{"compound": "Sc2RuIn", "space_group": "P4/mmm", "method": "DFT (r2SCAN)", "Sc 3d PDOS at EF (states/eV/Sc atom)": 0.30, "Ru 4d PDOS at EF (states/eV/Ru atom)": 0.19, "In 5s PDOS at EF (states/eV/In atom)": 0.023, "In 5p PDOS at EF (states/eV/In atom)": 0.30}
{"compound": "NbMoRh6", "space_group": "P4/mmm", "method": "DFT (r2SCAN)", "Nb 4d PDOS at EF (states/eV/Nb atom)": 0.31, "Mo 4d PDOS at EF (states/eV/Mo atom)": 0.54, "Rh 4d PDOS at EF (states/eV/Rh atom)": 0.60}
{"compound": "Mg2HfTaN4", "space_group": "P2/m", "method": "DFT (r2SCAN)", "Hf 5d PDOS at EF (states/eV/Hf atom)": 0.29, "Ta 5d PDOS at EF (states/eV/Ta atom)": 0.78, "N 2p PDOS at EF (states/eV/N atom)": 0.10}
{"compound": "Pt5Zn2Al", "space_group": "Pbam", "method": "DFT (r2SCAN)", "Pt 5d PDOS at EF (states/eV/Pt atom)": 0.44, "Zn 3d PDOS at EF (states/eV/Zn atom)": 0.011, "Al 3p PDOS at EF (states/eV/Al atom)": 0.25}
{"compound": "Sr2InGe2", "space_group": "P4/mbm", "method": "DFT (r2SCAN)", "Sr 4d PDOS at EF (states/eV/Sr atom)": 0.39, "In 5s PDOS at EF (states/eV/In atom)": 0.095, "In 5p PDOS at EF (states/eV/In atom)": 0.29, "Ge 4s PDOS at EF (states/eV/Ge atom)": 0.027, "Ge 4p PDOS at EF (states/eV/Ge atom)": 0.42}
{"compound": "Ni3Sn2", "space_group": "R-3m", "method": "DFT (r2SCAN)", "Ni 3d PDOS at EF (states/eV/Ni atom)": 0.66, "Sn 5s PDOS at EF (states/eV/Sn atom)": 0.053, "Sn 5p PDOS at EF (states/eV/Sn atom)": 0.32}
{"compound": "Sc2ZnAl3", "space_group": "Fmmm", "method": "DFT (r2SCAN)", "Sc 3d PDOS at EF (states/eV/Sc atom)": 0.80, "Zn 3d PDOS at EF (states/eV/Zn atom)": 0.015, "Al 3p PDOS at EF (states/eV/Al atom)": 0.21}
{"compound": "La2PtAg3", "space_group": "Pmm2", "method": "DFT (r2SCAN)", "La 5d PDOS at EF (states/eV/La atom)": 1.24, "La 4f PDOS at EF (states/eV/La atom)": 0.14, "Pt 5d PDOS at EF (states/eV/Pt atom)": 0.17, "Ag 4d PDOS at EF (states/eV/Ag atom)": 0.042}
{"compound": "NdPd2As2", "space_group": "I4/mmm", "method": "DFT (r2SCAN)", "Nd 5d PDOS at EF (states/eV/Nd atom)": 0.35, "Pd 4d PDOS at EF (states/eV/Pd atom)": 0.21, "As 4s PDOS at EF (states/eV/As atom)": 0.035, "As 4p PDOS at EF (states/eV/As atom)": 0.24}
{"compound": "IrZn2", "space_group": "Pnma", "method": "DFT (r2SCAN)", "Ir 5d PDOS at EF (states/eV/Ir atom)": 0.47, "Zn 3d PDOS at EF (states/eV/Zn atom)": 0.013}
{"compound": "Ca2Zn15Al2", "space_group": "R-3m", "method": "DFT (r2SCAN)", "Ca 3d PDOS at EF (states/eV/Ca atom)": 0.45, "Zn 3d PDOS at EF (states/eV/Zn atom)": 0.006, "Al 3p PDOS at EF (states/eV/Al atom)": 0.24}
{"compound": "TaFe3", "space_group": "R3m", "method": "DFT (r2SCAN)", "Ta 5d PDOS at EF (states/eV/Ta atom)": 1.02, "Fe 3d PDOS at EF (states/eV/Fe atom)": 0.52}
{"compound": "SrRh4As12", "space_group": "Im-3", "method": "DFT (r2SCAN)", "Sr 4d PDOS at EF (states/eV/Sr atom)": 0.26, "Rh 4d PDOS at EF (states/eV/Rh atom)": 0.73, "As 4s PDOS at EF (states/eV/As atom)": 0.13, "As 4p PDOS at EF (states/eV/As atom)": 0.32}
{"compound": "CuCoRhF6", "space_group": "Pc", "method": "r²SCAN+U", "Cu 3d PDOS at EF (states/eV/Cu atom)": 2.44, "Co 3d PDOS at EF (states/eV/Co atom)": 0.029, "Rh 4d PDOS at EF (states/eV/Rh atom)": 0.45, "F 2p PDOS at EF (states/eV/F atom)": 0.087}
{"compound": "BaZn2Bi2", "space_group": "Pnma", "method": "r²SCAN+rVV10", "Ba 5d PDOS at EF (states/eV/Ba atom)": 0.018, "Zn 3d PDOS at EF (states/eV/Zn atom)": 0.001, "Bi 6s PDOS at EF (states/eV/Bi atom)": 0.002, "Bi 6p PDOS at EF (states/eV/Bi atom)": 0.029}
{"compound": "TiV4Mo5", "space_group": "P4/mmm", "method": "DFT (r2SCAN)", "Ti 3d PDOS at EF (states/eV/Ti atom)": 1.06, "V 3d PDOS at EF (states/eV/V atom)": 0.75, "Mo 4d PDOS at EF (states/eV/Mo atom)": 0.69}
{"compound": "YNiZn4", "space_group": "P-6m2", "method": "DFT (r2SCAN)", "Y 4d PDOS at EF (states/eV/Y atom)": 1.12, "Ni 3d PDOS at EF (states/eV/Ni atom)": 0.67, "Zn 3d PDOS at EF (states/eV/Zn atom)": 0.011}
{"compound": "iron digermanide (FeGe2)", "space_group": "I4/mcm", "method": "DFT (r2SCAN)", "Fe 3d PDOS at EF (states/eV/Fe atom)": 0.23, "Ge 4s PDOS at EF (states/eV/Ge atom)": 0.032, "Ge 4p PDOS at EF (states/eV/Ge atom)": 0.069}
{"compound": "Ta2CoB2", "space_group": "P4/mbm", "method": "DFT (r2SCAN)", "Ta 5d PDOS at EF (states/eV/Ta atom)": 0.45, "Co 3d PDOS at EF (states/eV/Co atom)": 0.43, "B 2p PDOS at EF (states/eV/B atom)": 0.088}
{"compound": "Ca2Pt4ZnSb3", "space_group": "P-4m2", "method": "DFT (r2SCAN)", "Ca 3d PDOS at EF (states/eV/Ca atom)": 0.37, "Pt 5d PDOS at EF (states/eV/Pt atom)": 0.30, "Zn 3d PDOS at EF (states/eV/Zn atom)": 0.007, "Sb 5s PDOS at EF (states/eV/Sb atom)": 0.045, "Sb 5p PDOS at EF (states/eV/Sb atom)": 0.41}
{"compound": "YbAu3Al7", "space_group": "R-3c", "method": "DFT (r2SCAN)", "Yb 5d PDOS at EF (states/eV/Yb atom)": 0.48, "Yb 4f PDOS at EF (states/eV/Yb atom)": 3.45, "Au 5d PDOS at EF (states/eV/Au atom)": 0.044, "Al 3p PDOS at EF (states/eV/Al atom)": 0.23}
{"compound": "Y2AuZn5", "space_group": "Cmcm", "method": "DFT (r2SCAN)", "Y 4d PDOS at EF (states/eV/Y atom)": 0.97, "Au 5d PDOS at EF (states/eV/Au atom)": 0.068, "Zn 3d PDOS at EF (states/eV/Zn atom)": 0.009}
{"compound": "Hf2TiRh5", "space_group": "Pbam", "method": "DFT (r2SCAN)", "Hf 5d PDOS at EF (states/eV/Hf atom)": 0.31, "Ti 3d PDOS at EF (states/eV/Ti atom)": 0.41, "Rh 4d PDOS at EF (states/eV/Rh atom)": 0.40}
{"compound": "Sc2MoGa5", "space_group": "I4mm", "method": "DFT (r2SCAN)", "Sc 3d PDOS at EF (states/eV/Sc atom)": 0.67, "Mo 4d PDOS at EF (states/eV/Mo atom)": 0.81, "Ga 4s PDOS at EF (states/eV/Ga atom)": 0.043, "Ga 4p PDOS at EF (states/eV/Ga atom)": 0.19}